Calculated properties

Q: What does DFT-r2SCAN give for La₃Ni₄In₂ (C2/m, No. 12) (remark: doubtful: it includes the strain energy of another functional's geometry)?
A: The formation energy is -0.4 eV per atom.